Simulation summary

Cu$_2$ZnSnSeS$_3$(010) in Cm / DFT-r2SCAN / surface energy: 0.47 J/m2
Tb-Ni-Zn compound Tb$_2$Ni$_2$Zn in Immm, (112) surface, treated as non-magnetic / DFT-r2SCAN / surface energy: 1.28 J/m2
AgAsO3 in R-3, (11-20) surface / DFT-r2SCAN / surface energy: 0.54 J/m2
Cs2Ti4O9 in C2/m, (100) surface / DFT-r2SCAN / surface energy: 0.23 J/m2
ZrTi2 in P6/mmm, (10-11) surface / DFT-r2SCAN / surface energy: 1.84 J/m2
lanthanum bismuth oxide La$_3$BiO$_2$ in I4/mmm, (001) surface / DFT-r2SCAN / surface energy: 0.69 J/m2
Hf2ZrCo9 in R-3m, (0001) surface / DFT-r2SCAN / surface energy: 2.38 J/m2
silver zinc indium telluride AgZnInTe$_3$ in C222$_1$, (110) surface / r²SCAN+rVV10 / surface energy: 0.47 J/m2
silver magnesium gallium sulfide AgMg$_2$GaS$_4$ in Pmn2$_1$, (120) surface / r²SCAN+rVV10 / surface energy: 0.65 J/m2
orthorhombic YAlO$_3$(010) / DFT-r2SCAN / surface energy: 1.68 J/m2
CaCd7O8 in P-6m2, (10-12) surface / DFT-r2SCAN / surface energy: 0.89 J/m2
MnFe4Si3 in Amm2, (100) surface / DFT-r2SCAN / surface energy: 1.83 J/m2
PtSiSb(112) in Pbca / DFT-r2SCAN / surface energy: 1.24 J/m2
Zr3TiN4 in R-3m, (01-18) surface / DFT-PBEsol / surface energy: 1.54 J/m2
tantalum nitride Ta$_5$N$_6$ in P6$_3$/mcm, (11$\bar{2}$1) surface / DFT-PBEsol / surface energy: 2.48 J/m2
rubidium cadmium scandium telluride RbCdScTe$_3$ in Cmcm, (011) surface / r²SCAN+rVV10 / surface energy: 0.40 J/m2